Crystal, System, Functional, Remark, Result
interstitial B at the Σ9 (221)[1-10] symmetric tilt grain boundary in fluorite CoSi2, solute concentration per unit boundary area: 2.36 nm⁻², LAK + Landauer transport, the same calculation in r2SCAN missed its lab check on pure metals' clean boundaries; the solute changed the boundary's structure; may not be converged, specific resistance added to the clean boundary's 0 fΩ m²; specific resistance 2.06 fΩ m²; mean electron reflection probability 62.4 %; Landauer conductance per area 0.3034 ×10¹⁵ S/m²
pristine wurtzite ZnO(101̄0), "reaction ZnCl2* + CO(g) → ZnCl2(CO)* at a top Zn atom (originally bonded to 3 O), 1.34 nm² surface cell", rev-vdW-DF2//r2SCAN+rVV10, not checked against measurements; a state may be metastable, reaction energy of the ligand's uptake -0.25 eV
amorphous Ga-Zn oxide (Ga:Zn = 2:1), "Zn atom (bonded to 5 O; 2.55 Å from the defect) at interstitial H (charge +1; as a hydroxyl; nearest metals Ga at 2.4 Å, Zn at 2.5 Å, Zn at 2.5 Å, Ga at 2.7 Å and Ga at 2.8 Å)", r2SCAN, "not checked against measurements; a learned potential made the glass; without the cell's charged background, about 0.2 eV higher per unit of positive charge; with the core hole its sign may differ", initial-state Zn 1s binding-energy shift (relative to its element's mean in the defect-free film) -0.08 eV; initial-state Zn 1s binding-energy shift (relative to the same atom without the defect) 0.45 eV
gas-phase reaction Ti(iPr)4 → Ti(iPr)3 + iPr, -, PBE0-D3(BJ), -, bond dissociation enthalpy at 298 K 228.1 kJ/mol; reaction entropy at 298 K and 1 bar 192 J/(mol K)